Calculated properties

K2RbCl3 (I4/mmm, No. 139), (110) face, 9.5 Å thick by HSE06@PBE → IP 7.15 eV